Computed values

Task: estimate the PBEsol result for the nonpolar orthorhombic Pbcn polymorph of HfO2 at an Mg cation fraction of 3.12% and a compensating O-vacancy site fraction of 1.56% (lattice-matched to the polar phase's (001) plane under -1% biaxial strain, own minimum-energy orientation, cation disorder from a single Hf31MgO63 SQS) (remark: not checked against measurements).
Answer: shortest edge of the pseudocubic cell 4.965 Å, middle edge of the pseudocubic cell 5.168 Å and longest edge of the pseudocubic cell 5.656 Å

Task: estimate the r2SCAN+rVV10 result for antipolar orthorhombic (Pbca) Hf0.5Zr0.5O2 with La on 12.5% of the cation sites, Ti on 6.25% of the cation sites and compensating vacancies on 3.12% of the O sites (stress-free, one quasi-random Hf13Zr13La4Ti2O62 cell) (remark: not checked against measurements).
Answer: shortest edge of the pseudocubic cell 5.071 Å, middle edge of the pseudocubic cell 5.154 Å and longest edge of the pseudocubic cell 5.281 Å

Task: estimate the r2SCAN result for P21/c HfO2 doped with 50% Zr on cation sites, the dopants filling adjacent cation planes in turn perpendicular to the b axis of the polar phase (relaxed lattice, Hf16Zr16O64 simulation cell).
Answer: shortest edge of the pseudocubic cell 5.133 Å, middle edge of the pseudocubic cell 5.203 Å and longest edge of the pseudocubic cell 5.312 Å

Task: estimate the r2SCAN+rVV10 result for Hf0.5Zr0.5O2 in the tetragonal P42/nmc structure with Ga replacing 3.12% of the cations and F replacing 1.56% of the anions (no applied stress, one SQS realization with cell contents Zr16Hf15GaO63F) (remark: not checked against measurements).
Answer: shortest edge of the pseudocubic cell 5.063 Å, middle edge of the pseudocubic cell 5.064 Å and longest edge of the pseudocubic cell 5.198 Å

Q: What does r2SCAN give for polar o-ZrO2 with 3.12% of the cations replaced by Sr and 1.56% of the O sites left vacant as compensation (lattice-matched to the polar phase's (111) plane under +3% biaxial strain, own minimum-energy orientation, cation disorder from a single Zr31SrO63 SQS) (remark: not checked against measurements)?
A: The shortest edge of the pseudocubic cell is 5.143 Å, the middle edge of the pseudocubic cell is 5.164 Å and the longest edge of the pseudocubic cell is 5.361 Å.

Q: What does r2SCAN give for antipolar orthorhombic (Pbca) Hf0.5Zr0.5O2 with W on 12.5% of the cation sites and compensating vacancies on 6.25% of the cation sites (stress-free, one quasi-random Zr14Hf12W4O64 cell) (remark: not checked against measurements)?
A: The shortest edge of the pseudocubic cell is 5.001 Å, the middle edge of the pseudocubic cell is 5.064 Å and the longest edge of the pseudocubic cell is 5.242 Å.

Task: estimate the r2SCAN result for antipolar orthorhombic (Pbca) ZrO2 with Si on 12.5% of the cation sites, with the dopants filling adjacent cation planes in turn, normal to the polar phase's c axis (relaxed lattice, Zr28Si4O64 simulation cell) (remark: not checked against measurements).
Answer: shortest edge of the pseudocubic cell 5.035 Å, middle edge of the pseudocubic cell 5.066 Å and longest edge of the pseudocubic cell 5.235 Å

Q: What does r2SCAN+rVV10 give for tetragonal (P42/nmc) HfO2 with Y on 12.5% of the cation sites and compensating vacancies on 3.12% of the O sites, with the dopants clustered on neighbouring sites (relaxed lattice, Hf28Y4O62 simulation cell) (remark: not checked against measurements)?
A: The shortest edge of the pseudocubic cell is 5.082 Å, the middle edge of the pseudocubic cell is 5.090 Å and the longest edge of the pseudocubic cell is 5.158 Å.